Crystal & Symmetry & Case & Functional & Remark & Result \\
\hline
non-crystalline In–Ga–Zn oxide with [In]:[Ga]:[Zn] = 2:1:1 & - & Zn atom (bonded to 4 O; 3.05 Å from the defect) at an O vacancy holding one H (charge -1; as H on metal; the missing O was bonded to 1 In, 1 Ga and 1 Zn; nearest metals Zn at 1.5 Å, Ga at 1.8 Å, In at 2.0 Å, Ga at 2.7 Å and Zn at 3.5 Å) & LAK on r2SCAN geometries & such values missed their lab check; a learned potential made the glass; the structure isn't a minimum in HSE06; it may ionize in a larger cell; metals trap two of the electrons, and in HSE06 such forms are almost never as stable as charge +1 & C_Q(⁶⁷Zn) 21.9 MHz \\
otherwise H-covered 2×1 surface of 3C-SiC(001) & - & reaction C2H2(g) → C2H2* (addition to dangling bonds; one C atom bonds to the bare site) at a bare Si atom, H bonded to a neighbouring Si, A = 1.52 nm² per cell & transition-state theory on RPBE//r2SCAN+rVV10 & r2SCAN+rVV10 missed its lab check on barriers & log10 of the gas-surface reaction rate in s⁻¹ per free site at a reactant gas pressure of 1 Torr and 1100 °C 2.7; log10 of the gas-surface reaction rate in s⁻¹ per free site at a reactant gas pressure of 1 Torr and 1350 °C 3.0; log10 of the gas-surface reaction rate in s⁻¹ per free site at a reactant gas pressure of 1 Torr and 1600 °C 3.2 \\
m-ZrO$_2$ & - & $\mathrm{H_{i}}$-$\mathrm{Al_{Zr}}$, charge -1, spin 1/2, about C1 symmetry, nucleus: Zr with 7 O at 2.08 to 2.41 Å, with the most spin & PBEsol on HSE06 geometries & hardly checked against measurements for such a metal; this charge is never the stable one; much of the isotropic part may be the PAW potential's error; the isotropic part is numerically unsure by about 3 MHz; the orbital term is left out, and may be large; the isotropic part lacks core polarization & isotropic hyperfine parameter a for zirconium-91 36.5 MHz \\
α-cristobalite SiO$_2$(101) with 4.9 Q³ silanols/nm² & - & Zr atom (in C6H17N3Zr; bonded to 3 N and C, and to 2 O of the surface) of the adsorbed product of the step O-Zr(NMe2)3* + O → O-Zr(NMe2)2(NMeCH2)* + OH (earlier: Zr(NMe2)4 binds at O-H and loses NMe2 as HNMe2), 0.61 nm⁻² coverage & r2SCAN on r2SCAN+rVV10 geometries & the product may have lower forms & ground-state QTAIM charge of Zr 2.41 e; Q$_{Bader}$ of Zr (final state, incl. core-hole charge) 2.31 e; ground-state local spin moment of Zr 0.08 Bohr magnetons; on-site spin magnetic moment μ$_s$ of Zr (XPS final state, with core hole) 0.23 Bohr magnetons; extra electrons in the adsorbate's Bader volumes with the core hole relative to the ground state (overestimate of charge transfer) 0.21 \\
oxidation of the In–As bond in the InAs cluster model In(OH)$_2$(H$_2$O)-AsH$_2$ by H$_2$O$_2$ in aqueous solution & - & reactants plus 3 explicit H2O, etchant conc. 1 M, multistep oxidative route & LC-ωPBE-D3(BJ)/SMD//B3LYP-D4 & this method missed its lab check; includes the metal's uptake of water; the metal may hold too few waters & Gibbs energy of the intermediate relative to the separated reactants (with the bond whole and no new group other than water on the metal after the oxidant has split, 25 °C) -277.0 kJ/mol; Gibbs free energy change ΔG on going from the separated reactants to the second TS (In–As scission) at 25 °C -268.1 kJ mol⁻¹ \\
non-crystalline In–Ga–Zn oxide with [In]:[Ga]:[Zn] = 3:2:1 & - & In atom (bonded to 6 O; to 5 O without the defect; 3.84 Å from the defect) at an O vacancy holding one H (charge +1; as H on metal; the missing O was bonded to 1 In and 2 Ga; nearest metals Ga at 1.7 Å, Ga at 2.1 Å, In at 2.5 Å, Ga at 3.0 Å and Zn at 3.6 Å) & r²SCAN & such values missed their lab check, which had only other elements; a learned potential made the glass & QCC C_Q for In-115 -133 MHz; EFG tensor asymmetry 0.80 \\
hydrogen loss from adsorbed C$_2$H$_5$ (C$_2$H$_5$* → CH$_3$CH* + H*) on the Si/Ti-terminated C54-TiSi$_2$(131) slab with bulk axes a < b < c & - & - & RPBE//rev-vdW-DF2 & - & barrier height from the adsorbed reactant to the transition state 0.88 eV \\
TaTiN$_2$ & I4$_1$/amd & point defect $\mathrm{Ag_{i}}$, alloy with ordered site occupancies & RPBE on r2SCAN geometries & not checked against measurements; it pushes an atom of N off its site & heat of solution of Ag from bulk silver 10.66 eV \\
ZnSe & - & point defect $\mathrm{Cr_{Zn}}$, net magnetization 4 μB (q = 0), 5 μB (q = -1) & DD-r2SCAN & such values missed their lab check & reorganisation energy λ for q = 0, starting at the q = -1 equilibrium geometry 0.21 eV; Huang–Rhys factor S for relaxation in charge state 0 from the geometry of charge state -1 13; effective phonon energy ħΩ in charge state 0, along the 0/-1 configuration coordinate 13 meV; reorganisation energy λ for q = -1, starting at the q = 0 equilibrium geometry 0.23 eV; Huang–Rhys factor S for relaxation in charge state -1 from the geometry of charge state 0 14; effective phonon energy ħΩ in charge state -1, along the 0/-1 configuration coordinate 14 meV \\
CoAl & Pm-3m & in shear on (123) along [-1-11], other stresses relaxed & r²SCAN & - & true stress in shear at 1.4% strain 1.67 GPa; true stress in shear at 3.5% strain 3.90 GPa; true stress in shear at 7% strain 6.98 GPa; true stress in shear at 10.5% strain 9.45 GPa; true stress in shear at 14% strain 11.4 GPa; true stress in shear at 17.5% strain 12.8 GPa \\
reaction RhF$_6$* → RhF$_5$* + F* on Si-terminated MnP-type RhSi(011) (axes b < a < c) precovered with 12.6 Si per nm² & - & surface cell area 1.58 nm² & RPBE//rev-vdW-DF2 & the surface itself rearranges; the layer rearranges into a higher form than its reference, and a lower one may exist; the search may have missed a lower arrangement of the layer; no saddle was found on the path; the clean surface's value is doubtful; further bonds break past the saddle & difference in the proposed energy profile's maximum, precovered minus clean surface, with the gas phase as energy zero -1.31 eV \\
hydroxyl-covered α-Al$_2$O$_3$(1-102) with terminal OH at 4.1/nm² and bridge-bonded OH at 4.1/nm² & - & band of the bend of OH bonded to Al and Hf (the lower in wavenumber of 2 such; one mode per cell) at the reacting site after the step O-H* + HfCl4 → O-HfCl3* + HCl, cell area 1.2 nm² & GGA-PBEsol & not checked against measurements; the product may have lower forms; rough, from few k-points & I$_{IR}$ per cell (in-plane, x + y) 120 km/mol \\